Simulation summary

With HSE06-D3//r2SCAN+rVV10, we obtain for GaCl₃ on hydroxylated α-Al₂O₃(0001) with 15.3 bridging OH per nm² (molecularly adsorbed at 0.73 per nm²) (remark: not checked against measurements; counts from the monomer, though the vapour can be largely dimers) an adsorbate binding energy Eb (more negative = stronger binding) of -2.26 eV.